formula, space group, functional, remark, hole eff. mass (directional harmonic avg.) [m_0]
TiZrSnS6, "R3, #146", BEEF-vdW, doubtful, 0.493